crystal & space group & system & theory & remark & surface energy [J/m2] & experiment \\
\hline
c-BP & - & (110) surface, 11.2 Å film & PBEsol & - & 2.22 & - \\
CoNiB & Fmmm & (110) surface, 5.4 Å film & MACE-MPA-0 (machine-learned potential) & - & 2.87 & - \\
Li4CdP2 & R-3m & (11-20) surface, 10.9 Å film & PET-MAD-S 1.6 (machine-learned potential) & - & 0.58 & - \\
AlPO₄ & P2₁ & (001) surface, 13.5 Å film & PET-MAD-S 1.6 (machine-learned potential) & - & 0.97 & - \\
TiPtSi & F-43m & (110) surface, 6.3 Å film & PET-MAD-S 1.6 (machine-learned potential) & - & 2.20 & - \\
MoPAs & Cmc2₁ & (010) surface, 5.8 Å film & PBE & - & 0.94 & - \\
cubic BaF2 & Fm-3m & (111) surface, 10.8 Å film & PBEsol & doubtful: it includes the strain energy of another functional's geometry & 0.32 & surface energy 0.28 J/m² ((111) face, extrapolated to 0 K, cleavage or contact angle) \\
Th₂Ga & I4/mcm & (101) surface, 9.1 Å film & r²SCAN & - & 1.26 & - \\
BaSrZr2O6 & I-42m & (100) surface, 8.8 Å film & PET-OMAD-S (machine-learned potential) & - & 1.18 & - \\
Si₃C₂Ge & I-4m2 & (100) surface, 4.9 Å film & PET-MAD-S 1.6 (machine-learned potential) & - & 1.68 & - \\
Mg2AsI & R3m & (11-20) surface, 8.8 Å film & PBE & - & 0.25 & - \\
MgTiN2 & Pnma & (001) surface, 10.7 Å film & MACE-MPA-0+D3(BJ) (machine-learned potential) & - & 2.12 & - \\
GaVC₂ & P6₃mc & (11-20) surface, 8.2 Å film & PBEsol & - & 2.00 & - \\
hexagonal La₂O₃ & - & (0001) surface, 18.6 Å film & MACE-MPA-0 (machine-learned potential) & - & 0.66 & - \\
Mg₃SSeTe & P3m1 & (11-20) surface, 10.6 Å film & PBE & doubtful: it includes the strain energy of another functional's geometry & 0.34 & - \\
Ti & Fm-3m & (110) surface, 8.6 Å film & spline MEAM (force field) & - & 1.66 & Ti (P63/mmc): mean surface energy 1.7 J/m² \\
Al2O3 & R3m & (11-20) surface, 7.5 Å film & rigid-ion Morse (force field) & - & 2.50 & Al2O3 (phase not stated): mean surface energy 0.905 J/m² (face) \\
Mo3Ge2Si4 & C2/m & (001) surface, 18.6 Å film & PET-OMat-S (machine-learned potential) & - & 1.65 & - \\
Cr & Im-3m & (111) surface, 4.1 Å film & PBEsol & - & 3.74 & Cr (Im-3m): mean surface energy 2.3 J/m² (at the melting point) \\
zinc-blende AlN & - & (110) surface, 9.3 Å film & PBE & doubtful: it includes the strain energy of another functional's geometry & 2.25 & - \\
CoAuAs₂S₂ & P2₁ & (100) surface, 17.6 Å film & PBEsol & doubtful: it includes the strain energy of another functional's geometry & 0.81 & - \\
FeB₂ & Pnma & (100) surface, 11.9 Å film & PBEsol & - & 3.14 & - \\
fluorite-type CoSi₂ & - & (111) surface, 9.3 Å film & LDA (VWN) & doubtful: it includes the strain energy of another functional's geometry & 1.88 & - \\
α-NaVO₃ & - & (001) surface, 11.1 Å film & MACE-MPA-0 (machine-learned potential) & - & 0.48 & - \\
Sr₃Ca₂O₅ & C2/m & (010) surface, 3.5 Å film & LDA & - & 1.15 & - \\
HfZr & P-6m2 & (11-20) surface, 6.4 Å film & SevenNet-0 (machine-learned potential) & - & 1.58 & - \\
La₃SiI₅ & P-1 & (100) surface, 7.8 Å film & PBEsol & - & 0.27 & - \\
alpha-GeTe & R3m & (11-20) surface, 6.3 Å film & PBE & - & 0.32 & - \\
PtCuAl₂ & P2₁ & (001) surface, 9.6 Å film & AM05 & doubtful: it includes the strain energy of another functional's geometry & 1.55 & - \\
ZrTi₂N₃ & I4/mmm & (110) surface, 4.4 Å film & PBE & - & 1.28 & - \\
AgAu₂ & Immm & (010) surface, 6.1 Å film & PBEsol & - & 1.20 & - \\
AlCu & R-3m & (10-10) surface, 7.1 Å film & PET-OMat-S (machine-learned potential) & - & 1.04 & - \\